We ran r2SCAN on an In atom (bonded to 5 O; 3.96 Å from the defect) at interstitial H (charge +1; as a hydroxyl; nearest metals Zn at 2.4 Å, Zn at 2.4 Å, In at 2.6 Å, Ga at 2.7 Å and In at 2.9 Å) in amorphous In-Ga-Zn-O (In:Ga:Zn = 5:1:6) (remark: not checked against measurements; a learned potential made the glass; without the cell's charged background, about 0.2 eV higher per unit of positive charge; with the core hole its sign may differ) and found that its initial-state In 1s binding-energy shift (relative to its element's mean in the defect-free film) is -0.02 eV and its initial-state In 1s binding-energy shift (relative to the same atom without the defect) is 0.01 eV.
We ran HSE06 on the point defect Se_N in beta-Si₃N₄ (charge -2, spin 1/2, on the N site with 3 Si at a mean 1.74 Å, about C1 symmetry, nucleus: N with 3 Si at 1.71 to 1.79 Å, 1.79 Å from the atom with the most spin) (remark: this charge is never the stable one) and found that its net p spin on the atom (in its PAW sphere) is 0.035 electrons.
When Fe on Ga's site in β-Ga2O3 (C2/m) (charge -1, spin 2, on the Ga site with 6 O at a mean 2.00 Å, about Cs symmetry, nucleus: Ga with 6 O at 1.89 to 2.11 Å, 3.04 Å from the atom with the most spin, mean of 2 alike) is calculated with HSE06, the quadrupole coupling eQVzz/h of ⁶⁹Ga is -7.96 MHz, the field-gradient asymmetry η is 0.56, the net spin on the atom (in its Voronoi cell) is -0.001 electrons and the net s spin on the atom (in its PAW sphere) is -0.002 electrons.
We ran r2SCAN on NiGe (Pnma) (MnP-type structure, axes b < a < c, in shear on (101) along [010], other stresses relaxed) (remark: the structure may change to another form before the highest stress) and found that its strain energy (at 21% shear strain) is 102.1 meV/atom, its strain energy (at 21.4% shear strain) is 104.0 meV/atom, its strain energy (at 22.8% shear strain) is 106.0 meV/atom and its strain energy (at 24.5% shear strain) is 118.8 meV/atom.